DFT results

Task: estimate the SevenNet-0 (machine-learned potential) result for CdHgS$_{5}$Zn$_{3}$ in R3m, #160.
Answer: elastic constant C44 16.21 GPa, Poisson's ratio (Hill average) 0.347, longitudinal speed of sound in a polycrystal 4.240 km/s, transverse speed of sound in a polycrystal 2.054 km/s and elastic Debye temperature 242.8 K

Task: estimate the r2SCAN result for the (11-20) facet of C$_{2}$NbTa in R-3m, #166 (6.3 Å slab).
Answer: surface energy 3.37 J/m²

Task: estimate the PBEsol result for Cu$_{3}$In$_{2}$O$_{6}$Sc in C2/m, #12 (remark: doubtful).
Answer: hole mass (harmonic mean over directions) 2.953 m_e

Q: What does HSE06@PBE give for a nanosheet of Ge$_{2}$SSe$_{3}$Sn$_{2}$ in Pm, #6 (1 layer thick)?
A: The theoretical band gap is 1.18 eV.

Task: estimate the r2SCAN result for a neutral missing Ge atom (v$_{\mathrm{Ge}}$) in GeO$_{2}$Sn in P4/nmm, #129 (32-atom supercell, referenced to the pure elements) (remark: doubtful: it includes the strain energy of another functional's geometry).
Answer: defect formation energy 0.67 eV

Q: What does PET-OMat-S (machine-learned potential) give for Al$_{2}$PSb in Cm, #8?
A: The highest zone-centre vibration of the computed cell is 404.1 cm⁻¹.

Task: estimate the PBEsol result for Na2HCl in R-3m.
Answer: volume 18.2 Å³ per atom

Task: estimate the PBE result for LiMg5 in P-62m.
Answer: density 1.602 g/cm³, mean distance to the nearest neighbour 3.125 Å, lattice constant a 5.504 Å, lattice constant c 5.077 Å, mean distance from Mg to its 12 nearest neighbours 3.156 Å and mean distance from Li to its 12 nearest neighbours 3.148 Å

Q: What does r²SCAN+D4 give for the (110) facet of NaHS (sodium hydrosulfide) in P2$_{1}$/m, #11 (8.7 Å slab)?
A: The ionization potential is 5.27 eV.

Q: What does PBE give for AlRu$_{2}$Ta in P4/mmm, #123?
A: The elastic Debye temperature is 437.1 K.

Q: What does PBE give for a neutral missing Al atom (v$_{\mathrm{Al}}$) in AlN$_{2}$Sc in C2/m, #12 (biaxially strained by +1% in the (11-20) plane ({110} in cubic notation), cell of 36 atoms, elemental reference states)?
A: The defect formation energy is 7.51 eV.

Task: estimate the r2SCAN result for the (001) facet of SC16 gallium arsenide (10.6 Å slab).
Answer: electron affinity 4.14 eV
Measurements on GaAs (zincblende, F-43m) find an electron affinity of 4.05 eV (298 K).

Task: estimate the PBE result for C$_{6}$HfSi$_{3}$Ti$_{2}$ in Cm, #8 (remark: doubtful).
Answer: hole mass (harmonic mean over directions) 1.208 m_e

Task: estimate the PBE result for a neutral missing Cd atom (v$_{\mathrm{Cd}}$) (site 1 of 2) in CdMgO$_{3}$Zn in Cm, #8 (supercell of 36 atoms).
Answer: mean outward shift of the defect site's first shell of neighbours 0.089 Å and largest shift of a host atom 0.236 Å

Q: What does r²SCAN+rVV10 give for a Pb atom occupying a Sn lattice site (Pb$_{\mathrm{Sn}}$) (next to 1 Ge and 3 Si) in GeSi$_{2}$Sn in Pm, #6 (+1.5% biaxial strain in the (010) plane ({11-20} of the parent hexagonal lattice), 1 in 8 substituted)?
A: The theoretical gap between filled and empty levels is 0.000 eV.

Task: estimate the PBE+D3(BJ) result for a Ta atom occupying a Hf lattice site (Ta$_{\mathrm{Hf}}$) in HfS$_{3}$ (hafnium trisulfide) in P2$_{1}$/m, #11 (doped at 1 in 8, biaxially strained by +1.5% in the (001) plane).
Answer: lattice constant a 5.121 Å, lattice constant b 3.626 Å, lattice constant c 8.774 Å, mean distance from the doped site to its 8 nearest neighbours 2.567 Å and change in volume per atom -0.339 %

Q: What does MACE-MPA-0 (machine-learned potential) give for Cd$_{2}$GeO$_{6}$Si in R-3, #148?
A: The shear modulus (Hill average) is 97.93 GPa, the Young's modulus (Hill average) is 252.9 GPa, the highest zone-centre vibration of the computed cell is 733.6 cm⁻¹, the Poisson's ratio (Hill average) is 0.291, the longitudinal speed of sound in a polycrystal is 6.936 km/s and the transverse speed of sound in a polycrystal is 3.764 km/s.

Q: What does PBE give for Mg2Zn2S3Te in Amm2?
A: The hole mass (harmonic mean over directions) is 0.421 m_e, the shear modulus (Hill average) is 22.00 GPa, the Young's modulus (Hill average) is 57.98 GPa, the highest zone-centre vibration of the computed cell is 371.4 cm⁻¹, the energy of mixing from Zn4S3Te and Mg4S3Te in the Amm2 structure is 9.089 meV/atom and the Poisson's ratio (Hill average) is 0.318.

Q: What does PBEsol give for ScTaO$_{4}$ (scandium tantalate) in P2$_{1}$, #4 (remark: doubtful)?
A: The hole mass (harmonic mean over directions) is 3.362 m_e.

Q: What does PBEsol give for the (010) facet of As$_{2}$NbTa in Imm2, #44 (6.9 Å slab)?
A: The work function is 4.80 eV.

Q: What does PBE give for Co$_{3}$Ir in Pm-3m, #221 (remark: doubtful)?
A: The volume is 12.0 Å³ per atom.

Task: estimate the LDA result for the (11-20) facet of CoCu in P-6m2, #187 (4.9 Å slab).
Answer: net moment 0.78 μB per atom

Task: estimate the r2SCAN result for a Mg atom occupying a Na lattice site (Mg$_{\mathrm{Na}}$) in In$_{3}$NaP$_{4}$Sr in P-43m, #215 (substituted fraction x = 1/4).
Answer: lattice constant a 6.308 Å, mean distance from the doped site to its 4 nearest neighbours 2.477 Å and change in volume per atom 0.672 %

Task: estimate the LDA result for TlGaTe2 in I4/mcm (remark: doubtful: it includes the strain energy of another functional's geometry).
Answer: energy of formation -0.27 eV per atom